Simulation summary

hexagonal Laves phase YOs$_2$, hafnium replacing yttrium, doped with 8.33% hafnium | PBEsol | near-Fermi-level density of states (DOS, window half-width ≈ 0.4 eV): 0.925 states/eV per atom
ordered PtS$_{1.4}$Se$_{0.6}$ [P3m1] | PBE | near-Fermi-level density of states (DOS, window half-width ≈ 0.4 eV): 0.154 states/eV per atom
AgZr$_2$ [I4/mmm] | PBE+D2 | near-Fermi-level density of states (DOS, window half-width ≈ 0.4 eV): 0.708 states/eV per atom
Ru3Cu3Al2 [R-3m], neutral Cu vacancy (next to 2 Cu and 6 Ru), 32-atom cell | LDA | near-Fermi-level density of states (DOS, window half-width ≈ 0.4 eV): 0.729 states/eV per atom
NbW$_2$Mo$_2$C$_5$ [P3m1], neutral carbon monovacancy (next to 6 Mo), simulation box of 40 atoms | r²SCAN | near-Fermi-level density of states (DOS, window half-width ≈ 0.4 eV): 0.310 states/eV per atom
maslovite (PtBiTe), chlorine replacing tellurium, on 1 of 8 sublattice sites | PBEsol | near-Fermi-level density of states (DOS, window half-width ≈ 0.4 eV): 0.435 states/eV per atom
CoPtB [Fmmm] | PBE (remark: doubtful: the average over energy may be far from the value at the Fermi level itself, and can even change the other way) | near-Fermi-level density of states (DOS, window half-width ≈ 0.4 eV): 0.861 states/eV per atom | spin polarisation in the vicinity of the Fermi level: -48.79 %
vanadium aluminum carbide MAX phase [P6$_3$/mmc] | PBE+rVV10L | near-Fermi-level density of states (DOS, window half-width ≈ 0.4 eV): 0.556 states/eV per atom
PtAu [R$\bar{3}$m], neutral gold monovacancy, simulation box of 32 atoms | PBEsol | near-Fermi-level density of states (DOS, window half-width ≈ 0.4 eV): 0.748 states/eV per atom
Si$_2$CGe [R3m], neutral germanium monovacancy, simulation box of 28 atoms | PBEsol | near-Fermi-level density of states (DOS, window half-width ≈ 0.4 eV): 0.157 states/eV per atom
rock-salt HfC [Fm-3m] | r2SCAN+rVV10 | near-Fermi-level density of states (DOS, window half-width ≈ 0.4 eV): 0.120 states/eV per atom
nickeline (nickel arsenide) [P6$_3$/mmc] | LDA | near-Fermi-level density of states (DOS, window half-width ≈ 0.4 eV): 0.581 states/eV per atom
TaSi$_3$C$_4$ [P3m1], neutral silicon monovacancy (site 2 of 3), simulation box of 32 atoms | AM05 | near-Fermi-level density of states (DOS, window half-width ≈ 0.4 eV): 0.246 states/eV per atom
NbSiC$_2$ [P6$_3$mc], neutral carbon on the silicon site, simulation box of 32 atoms | TPSS | near-Fermi-level density of states (DOS, window half-width ≈ 0.4 eV): 0.335 states/eV per atom
ScZr$_3$Si$_4$ [Imm2] | WC | near-Fermi-level density of states (DOS, window half-width ≈ 0.4 eV): 0.387 states/eV per atom
covellite copper(II) sulfide [P6$_3$/mmc] | RPBE | near-Fermi-level density of states (DOS, window half-width ≈ 0.4 eV): 0.300 states/eV per atom